formula, space group, system, method, formation energy per atom [eV/atom]
PtWCl6, P-1, -, r2SCAN+rVV10, -0.88
B6As, Cmcm, -, r2SCAN+rVV10, -0.20
InRuO4, Pnc2, -, r2SCAN meta-GGA, -1.35
Cu2As, Fm-3m, -, r2SCAN+rVV10, 0.02
SiTe2Se2, Pca2_1, -, r2SCAN+rVV10, -0.27
MgBeO2, P4_12_12, -, r2SCAN meta-GGA, -2.85
Ba2Ni2O5, R32, -, r2SCAN+U, -1.81
YZr2NbFe8, P-4m2, -, r2SCAN+rVV10, -0.08
SnRu2Se4, Pc, -, r2SCAN+rVV10, -0.42
YThFe2B2, P4mm, -, r2SCAN meta-GGA, -0.26
BaTi2PdAs4, P-1, -, r2SCAN+rVV10, -0.96
Li3Nb3Mo4B20, Immm, -, r2SCAN meta-GGA, -0.56
In, Cmce, treated as non-magnetic, r2SCAN meta-GGA, -0.02
Ru4B, Pbcm, -, r2SCAN meta-GGA, 0.00
Sr2HfRuO6, I4/m, -, r2SCAN meta-GGA, -2.84
Ce2CoSe4, P2_1, -, r2SCAN meta-GGA, -1.63
GaSnO2, C2/m, -, r2SCAN+rVV10, -1.65
LiNbO3-type LiOsO3, R3c, -, r2SCAN meta-GGA, -1.52
Li8LuScTi4Te13, P3m1, -, r2SCAN meta-GGA, -1.09
GdCo, P6_3/mmc, -, r2SCAN meta-GGA, -0.09
Ba3Ni3As4, C2/m, treated as non-magnetic, r2SCAN meta-GGA, -0.84
ScGaHfO5, P2/m, -, r2SCAN+rVV10, -3.30
Li8AgBi3, P6_3/mcm, -, r2SCAN+rVV10, -0.53
LiMnFeIrPt2, P4/mmm, -, r2SCAN meta-GGA, -0.33